Sc6SiSe3S2 (C2/m), (010) surface, 5.6 Å film by HSE06 hybrid DFT → calculated electronic band gap 0.00 eV
CaPb2Te3 (calcium lead telluride) (Immm), (010) facet, 16.0 Å thick film by r2SCAN meta-GGA → electron affinity χ 3.29 eV
famatinite-type Cu3SbSe4, substitutional Mo impurity at the Cu site (Mo_Cu) (site 1 of 2), 16.7% Mo doping by BLYP → density of states within about 0.4 eV of the Fermi energy 0.314 states/eV per atom, spin polarization around the Fermi energy 12.88 %, total spin magnetic moment of the cell 0.748 μB, largest atomic spin magnetic moment 0.638 μB
Fe5Si (iron silicide) (Cmmm), (010) facet, 5.9 Å thick film by r2SCAN meta-GGA → density of states within about 0.2 eV of the Fermi energy 0.718 states/eV per atom, spin polarization around the Fermi energy -46.20 %, largest atomic spin magnetic moment 2.943 μB
Ag2Rb2SeTe (P-6m2), substitutional Pb impurity at the Ag site (Pb_Ag) (next to 3 Te), 1 out of 8 by r2SCAN meta-GGA → substitution energy E_sub 1.34 eV
AgSeO3 (P-1), sheet, 1 layer by rev-vdW-DF2 → calculated smallest valence-to-conduction band gap at the same k-point 0.799 eV
Tl2Cu2HfS4 (thallium copper hafnium sulfide) (C2/m), (010) facet, 7.4 Å thick film by N12 → calculated smallest valence-to-conduction band gap at the same k-point 1.661 eV
Br3Cu2HgI (P1), neutral vacancy on the Cu sublattice (V_Cu) (site 1 of 2), 35-atom cell, chemical potentials of the pure elements by DFT (PBEsol) → energy of formation -0.04 eV